First-principles data

DFT (PBEsol) predicts that trigonal RhCu2 [No. 164] has a basal-plane resistivity scaling figure of merit (ρ_0λ) of 6.777 10⁻¹⁶ Ω m² and a ρλ product along [001] of 7.905 10⁻¹⁶ Ω m².

DFT (PBE) predicts that tetragonal NiAl3 [No. 139] has a basal-plane resistivity scaling figure of merit (ρ_0λ) of 7.171 10⁻¹⁶ Ω m² and a ρλ product along [001] of 7.843 10⁻¹⁶ Ω m².

DFT (PBEsol) gives tetragonal NbW2 [No. 139] a basal-plane resistivity scaling figure of merit (ρ_0λ) of 8.741 10⁻¹⁶ Ω m² and a ρλ product along [001] of 10.27 10⁻¹⁶ Ω m².

DFT (PBEsol) predicts that tetragonal RuNiCu [No. 107] (with the lattice vectors of CoNiCu) has a basal-plane resistivity scaling figure of merit (ρ_0λ) of 4.816 10⁻¹⁶ Ω m² and a ρλ product along [001] of 7.739 10⁻¹⁶ Ω m².

DFT (PBE) predicts that tetragonal ZrRuPtSi2 [No. 119] has a basal-plane resistivity scaling figure of merit (ρ_0λ) of 16.63 10⁻¹⁶ Ω m², a ρλ product along [001] of 9.479 10⁻¹⁶ Ω m², a polycrystalline Poisson's ratio ν (Hill average) of 0.293, an isotropic aggregate V_P of 5.828 km/s, a v_t (polycrystal) of 3.153 km/s and a Debye temperature derived from elastic moduli of 417.6 K.

DFT (PBE) predicts that L10 ZnPt has a basal-plane resistivity scaling figure of merit (ρ_0λ) of 12.90 10⁻¹⁶ Ω m² and a ρλ product along [001] of 8.115 10⁻¹⁶ Ω m².

DFT (PBE) gives tetragonal TiH2 [No. 139] (with the lattice vectors of ZrH2) a basal-plane resistivity scaling figure of merit (ρ_0λ) of 21.75 10⁻¹⁶ Ω m² and a ρλ product along [001] of 19.03 10⁻¹⁶ Ω m².

DFT (PBE) gives hexagonal AgCuAl2 [No. 187] a basal-plane resistivity scaling figure of merit (ρ_0λ) of 12.12 10⁻¹⁶ Ω m² and a ρλ product along [001] of 11.88 10⁻¹⁶ Ω m².